Computed values

Formula  Symmetry  Theory  Result
B4Ru4Y  I41/acd, #142  PBEsol  superconducting gap parameter Δ 0.98 meV; relative variation of the superconducting energy gap Δ 32 %; London penetration length 110 nm; ξ 21 nm; renormalized Sommerfeld coefficient γ0(1 + λep) 31 mJ/(K² mol of formula units); N(EF) for both spins 0.86 per eV per atom
AgLaNi  Cmcm, #63  r2SCAN  superconducting gap parameter Δ 0.14 meV; London penetration length 62 nm; ξ 420 nm; renormalized Sommerfeld coefficient γ0(1 + λep) 7.9 mJ/(K² mol of formula units); N(EF) for both spins 0.73 per eV per atom; plasma frequency 3.9 eV
B2 RuSc  Pm-3m, #221  r2SCAN  superconducting gap parameter Δ 0.023 meV; London penetration length 30 nm; ξ 4800 nm; renormalized Sommerfeld coefficient γ0(1 + λep) 4.6 mJ/(K² mol of formula units); N(EF) for both spins 0.71 per eV per atom; plasma frequency 7.6 eV
C2Ta3  R-3m, #166  PBEsol+SOC  superconducting gap parameter Δ 0.020 meV; London penetration length 46 nm; ξ 5300 nm; renormalized Sommerfeld coefficient γ0(1 + λep) 4.1 mJ/(K² mol of formula units); N(EF) for both spins 0.26 per eV per atom; plasma frequency 5.0 eV